First-principles data

[DFT-r2SCAN] Zr2Si [I4/mcm, #140], -0.8% biaxial strain in the (001) plane: ε_⊥ (normal to the (001) plane) = 0.488 %
[DFT-HSE06] Sc2GaN3 [I4/mmm, #139], -1% biaxial strain in the (001) plane: ε_⊥ (normal to the (001) plane) = 0.792 %
[DFT-r2SCAN] NbSbP2O10 [P4mm, #99], -1.6% biaxial strain in the (001) plane: ε_⊥ (normal to the (001) plane) = 0.851 %
[DFT-r2SCAN] Rb2CaCl2I2 [I4/mmm, #139], +2% biaxial strain in the (001) plane: ε_⊥ (normal to the (001) plane) = -0.833 %
[DFT-r2SCAN] CaPb2SnTe4 [P4/mmm, #123], -2.4% biaxial strain in the (001) plane: ε_⊥ (normal to the (001) plane) = 0.342 %
[DFT-r2SCAN] ZrSnO4 [I-4m2, #119], +1.6% biaxial strain in the (001) plane: ε_⊥ (normal to the (001) plane) = -1.825 %
[DFT-HSE06] Cs2MoOBr5 [I4mm, #107], +3% biaxial strain in the (001) plane: ε_⊥ (normal to the (001) plane) = -2.777 %
[DFT-r2SCAN] Mg2CdZnO4 [P4mm, #99], -4.5% biaxial strain in the (001) plane: ε_⊥ (normal to the (001) plane) = 11.23 %